wurtzite AlN, point defect Mg<sub>i</sub>, charge +2 by r2SCAN + T-matrix (remark: not checked against measurements; the defect's scattering is probably a little low; a weak resonance can come from the cell's size) -> phonon frequency at the scattering resonance 6.0 THz
wurtzite GaN [P63mc], F on N's site, neutral, F relaxed off the site, like an interstitial beside a vacancy by PBEsol (partly with r2SCAN force constants) + T-matrix (remark: not checked against measurements) -> phonon frequency at the scattering resonance 2.1 THz
zinc blende AlAs, point defect Cu<sub>Al</sub>, charge -2 by r2SCAN + T-matrix (remark: not checked against measurements; the defect's scattering is probably a little low; a weak resonance can come from the cell's size) -> phonon frequency at the scattering resonance 2.2 THz
C [Fd-3m], Cu on C's site, neutral, 3 unpaired electrons by r2SCAN + T-matrix (remark: not checked against measurements; leaves out scattering by the defect's spin or reorientation) -> phonon frequency at the scattering resonance 7.1 THz
AlSb [F-43m], interstitial O, charge -2 by PBEsol (partly with r2SCAN force constants) + T-matrix (remark: not checked against measurements; the defect's scattering is probably a little low; a weak resonance can come from the cell's size) -> phonon frequency at the scattering resonance 2.8 THz
3C-SiC [F-43m], H on C's site, charge +1, H relaxed off the site, like an interstitial beside a vacancy by r2SCAN + T-matrix (remark: not checked against measurements; the defect's scattering is probably a little low; a weak resonance can come from the cell's size) -> phonon frequency at the scattering resonance 4.5 THz
ZB GaAs, point defect B<sub>i</sub>, charge +1 by PBEsol (partly with r2SCAN force constants) + T-matrix (remark: not checked against measurements; the defect's scattering is probably a little low; a weak resonance can come from the cell's size; from a small supercell, whose images affect the defect strongly) -> phonon frequency at the scattering resonance 3.5 THz
diamond cubic Si [Fd-3m], point defect Co<sub>Si</sub>, neutral, 1 unpaired electron by PBEsol (partly with r2SCAN force constants) + T-matrix (remark: not checked against measurements; leaves out scattering by the defect's spin or reorientation; rough, as its electronic state depends on the k-points) -> phonon frequency at the scattering resonance 1.7 THz
beta-Si<sub>3</sub>N<sub>4</sub> [P6<sub>3</sub>/m], point defect Na<sub>Si</sub>, charge -3 by HSE06 (partly with r2SCAN force constants) + T-matrix (remark: not checked against measurements; the defect's scattering is probably a little low; a weak resonance can come from the cell's size; this method makes the pure crystal's conductivity far too high) -> phonon frequency at the scattering resonance 3.9 THz
ZB InAs, point defect Sn<sub>In</sub>, charge +1 by r2SCAN + T-matrix (remark: not checked against measurements; the defect's scattering is probably a little low; a weak resonance can come from the cell's size; the host's gap nearly or wholly closes in this functional) -> phonon frequency at the scattering resonance 2.4 THz
cubic BAs [F-43m], Mg on B's site, charge -1 by PBEsol (partly with r2SCAN force constants) + T-matrix (remark: not checked against measurements) -> phonon frequency at the scattering resonance 2.9 THz
MgO [Fm-3m], As on O's site, charge +1, 2 unpaired electrons by PBEsol (partly with r2SCAN force constants) + T-matrix (remark: not checked against measurements; the defect's scattering is probably a little low; a weak resonance can come from the cell's size; leaves out scattering by the defect's spin or reorientation) -> phonon frequency at the scattering resonance 3.7 THz